| Crystal | Symmetry | Case | Theory | Remark | Smallest-magnitude principal value of the ²⁷Al hyperfine tensor [MHz] | Intermediate-magnitude principal value of the ²⁷Al hyperfine tensor [MHz] | Largest-magnitude principal value of the ²⁷Al hyperfine tensor [MHz] |
|---|---|---|---|---|---|---|---|
| α-Al₂O₃ | R3̄c | carbon–carbon defect pair (C_O–C_O), charge 0, spin 1, about C1 symmetry, nucleus: Al with 5 O at 1.86 to 2.01 Å and 1 C at 1.98 Å, 1.98 Å from the atom with the most spin, mean of 2 alike | HSE06 | the isotropic part lacks core polarization | 69.4 | 69.7 | 87.4 |